Within a photodiode's simulation (drift-diffusion, with HSE06's gap and AMSET on r2SCAN's bands), GaCl2F (space group Immm) (wavelength: 193, thickness: 2000, diameter: 80, bias: 5, gap: HSE06, bands: semilocal) is found to have a photodetector bandwidth of 1.21 GHz, a QE at 193 nm of 100 %, a bandwidth-efficiency product of 1.21 GHz and a saturation photocurrent per unit area of 83.3 A/cm².
Within a photodiode's simulation (drift-diffusion from r2SCAN and HSE06, with an input set by hand), SrLaGaSnO₆ (space group P2₁, monoclinic) (wavelength: 248, thickness: 2000, diameter: 50, bias: 3, gap: HSE06, bands: semilocal, shift: 0.28) (remark: with an input set by hand) is found to have a photodetector bandwidth of 1.57 GHz, a QE at 248 nm of 89 %, a bandwidth-efficiency product of 1.40 GHz and a saturation photocurrent per unit area of 592.4 A/cm².